DFT results

Compound  Space group  Method  Formation energy per atom [eV/atom]
Sn4Au2La3  C2/m, monoclinic  DFT (r2SCAN)  -0.9